DFT results

According to r²SCAN, a neutral Zn vacancy (site 1 of 4) in MgCdZn4O6 (Cm) (36-atom cell, from the pure elements) (remark: doubtful: it includes the strain energy of another functional's geometry) has a defect formation energy of 5.89 eV.
At the PBE level, the neutral Pd vacancy (V<sub>Pd</sub>) in Ti<sub>2</sub>IrPdSi<sub>4</sub> (Pm, monoclinic) (supercell size: 32 atoms, reference: pure elements) shows a defect formation energy of 1.28 eV.
According to LDA, the neutral Se vacancy (V<sub>Se</sub>) in ordered CuSe<sub>0.5</sub>Te<sub>0.5</sub> (Pmm2, orthorhombic) (supercell size: 32 atoms, reference: pure elements) (remark: doubtful: it includes the strain energy of another functional's geometry) has a defect formation energy of 1.11 eV.
At the r²SCAN level, a neutral Si vacancy (site 3 of 5) in Co4NiSi10 (C2/m) (45-atom cell, from the pure elements) shows a defect formation energy of 2.29 eV.
At the r2SCAN+D3(BJ) level, a neutral Mo interstitial in Mo3ReS6Se2 (Cm) (24-atom cell, from the pure elements) (remark: doubtful: the cells may differ in a second way, such as a distortion that only some of them made, so their differences needn't come from the stated change) shows a defect formation energy of 1.26 eV.
According to LAK, a neutral N-on-C antisite (N<sub>C</sub>) in TiHfCN (R3m, rhombohedral) (supercell size: 28 atoms, reference: pure elements) (remark: doubtful: it includes the strain energy of another functional's geometry) has a defect formation energy of -1.69 eV.
According to PBEsol, the neutral C vacancy (V<sub>C</sub>) (site 4 of 6) in ordered Sn<sub>0.5</sub>Si<sub>0.5</sub>C (P3m1, trigonal) (supercell size: 36 atoms, reference: pure elements) has a defect formation energy of -0.05 eV.
At the LDA level, the neutral Ta vacancy (V<sub>Ta</sub>) in TaNbSSe<sub>3</sub> (P3m1, trigonal) (supercell size: 24 atoms, reference: pure elements) (remark: doubtful: it includes the strain energy of another functional's geometry) shows a defect formation energy of 4.11 eV.
According to PBE+D3(BJ), the neutral O vacancy (V<sub>O</sub>) (next to 3 Al and 1 Ga) in beta-GaAlO<sub>3</sub> (supercell size: 30 atoms, reference: pure elements) (remark: doubtful: it includes the strain energy of another functional's geometry) has a defect formation energy of 5.17 eV.
At the revPBE level, a neutral Ga vacancy (site 3 of 5) in In2Ga5As7 (P1) (28-atom cell, from the pure elements) (remark: doubtful: it includes the strain energy of another functional's geometry) shows a defect formation energy of 3.13 eV.
According to r²SCAN, a neutral S-on-Se antisite (S<sub>Se</sub>) in a sheet of ordered SnSe<sub>0.5</sub>S<sub>1.5</sub> (supercell size: 36 atoms, reference: pure elements) (remark: doubtful: it includes the strain energy of another functional's geometry) has a defect formation energy of -0.12 eV.
At the PET-OMat-S (machine-learned potential) level, a neutral Cu interstitial (Cu<sub>i</sub>) in Th<sub>2</sub>Cu (I4/mcm, tetragonal) (24-atom simulation cell, Th-rich chemical potentials) shows a defect formation energy of 1.27 eV.
At the r²SCAN level, the neutral Ru vacancy (V<sub>Ru</sub>) in RuPdSi<sub>4</sub> (R-3m, rhombohedral) (supercell size: 24 atoms, reference: pure elements) (remark: doubtful: it includes the strain energy of another functional's geometry) shows a defect formation energy of 1.69 eV.
According to PET-OMat-S (machine-learned potential), the neutral Mg vacancy (V<sub>Mg</sub>) (next to 12 Cu, 2 Mg and 2 Pd) in Mg<sub>3</sub>PdCu<sub>8</sub> (P-4m2, tetragonal) (supercell size: 24 atoms, reference: pure elements) has a defect formation energy of 1.93 eV.
At the PET-MAD-S 1.6 (machine-learned potential) level, a neutral Mg-on-Sc antisite in B2 MgSc (Pm-3m) (32-atom cell, Mg-rich) shows a defect formation energy of 0.06 eV.
According to MACE-MPA-0 (machine-learned potential), a neutral Sb vacancy (site 2 of 2) in AlGaAsSb (Pm) (32-atom cell, from the pure elements) has a defect formation energy of 2.07 eV.
At the AM05 level, the neutral Zn vacancy (V<sub>Zn</sub>) in ordered Mg<sub>0.5</sub>Zn<sub>0.5</sub>O (P3m1, trigonal) (supercell size: 36 atoms, reference: pure elements) (remark: doubtful: it includes the strain energy of another functional's geometry) shows a defect formation energy of 6.09 eV.
According to PBE, the neutral As vacancy (V<sub>As</sub>) in Li<sub>3</sub>As (Fm-3m, cubic) (64-atom simulation cell, Li-rich chemical potentials) (remark: doubtful) has a defect formation energy of 1.12 eV.
According to PET-OMat-S (machine-learned potential), the neutral Si vacancy (V<sub>Si</sub>) (site 2 of 2) in PtPdSi<sub>2</sub> (Pmn2<sub>1</sub>, orthorhombic) (supercell size: 32 atoms, reference: pure elements) has a defect formation energy of 1.00 eV.
According to LDA, a neutral O interstitial (O<sub>i</sub>) in ZrSi<sub>5</sub>N<sub>8</sub> (I-4, tetragonal) (supercell size: 28 atoms, reference: pure elements) has a defect formation energy of -0.72 eV.
According to PBE, the neutral Pb vacancy (V<sub>Pb</sub>) (8-fold site) in orthorhombic PbHfO<sub>3</sub> (Pbam, orthorhombic) (supercell size: 40 atoms, reference: pure elements) (remark: doubtful: it includes the strain energy of another functional's geometry) has a defect formation energy of 3.95 eV.
At the PBE+D3(BJ) level, a neutral Te vacancy in PtTe2 (P-3m1) (27-atom cell, Te-rich) shows a defect formation energy of 2.25 eV.
According to WC, the neutral Tl vacancy (V<sub>Tl</sub>) in TlBiS<sub>2</sub> (R-3m, rhombohedral) (supercell size: 28 atoms, reference: pure elements) (remark: doubtful: it includes the strain energy of another functional's geometry) has a defect formation energy of 1.51 eV.
At the LDA level, a neutral Te-on-Mo antisite in MoNbTe4 (P-6m2) (24-atom cell, from the pure elements) (remark: doubtful: it includes the strain energy of another functional's geometry) shows a defect formation energy of 3.35 eV.
At the PBEsol level, a neutral In vacancy in rock-salt InN (Fm-3m) (32-atom cell, N-rich) shows a defect formation energy of 4.32 eV.
According to PET-OMat-S (machine-learned potential), a neutral W-on-Se antisite (W<sub>Se</sub>) (site 1 of 3) in W<sub>3</sub>MoSe<sub>6</sub>Te<sub>2</sub> (P-6m2, hexagonal) (supercell size: 36 atoms, reference: pure elements) (remark: doubtful: it includes the strain energy of another functional's geometry) has a defect formation energy of 5.25 eV.
According to MACE-MPA-0 (machine-learned potential), a neutral Li vacancy (10-fold site) in Li6O2ClBr (P4/mmm) (30-atom cell, from the pure elements) has a defect formation energy of 2.85 eV.
At the PBE level, a neutral Al-on-In antisite (Al<sub>In</sub>) (site 2 of 2) in YAl<sub>2</sub>In<sub>2</sub>N<sub>5</sub> (R3m, rhombohedral) (supercell size: 40 atoms, reference: pure elements) (remark: doubtful: it includes the strain energy of another functional's geometry) shows a defect formation energy of -2.89 eV.
According to PBE+D3(BJ), a neutral H interstitial (H<sub>i</sub>) in Hf<sub>3</sub>S<sub>4</sub>Se<sub>2</sub> (P-3m1, trigonal) (supercell size: 36 atoms, reference: pure elements) has a defect formation energy of 0.78 eV.
According to MACE-MPA-0 (machine-learned potential), the neutral Zn vacancy (V<sub>Zn</sub>) in ZnTe (I-4m2, tetragonal) (+1.5% biaxial (001) strain, 32-atom supercell, Zn-rich conditions) has a defect formation energy of 1.67 eV.
According to PBE, a neutral Co-on-Si antisite (6-fold site) in CoPt3Ge2Si2 (Pm) (32-atom cell, from the pure elements) (remark: doubtful: it includes the strain energy of another functional's geometry) has a defect formation energy of 2.42 eV.
According to PBEsol, a neutral S vacancy in CdZn2STe2 (Cm) (36-atom cell, from the pure elements) has a defect formation energy of 2.94 eV.